Simulation summary

r2SCAN run on IrBe2 (Cmcm) finished: avg. Im ε_inter for λ from 800 to 2500 nm = 8.4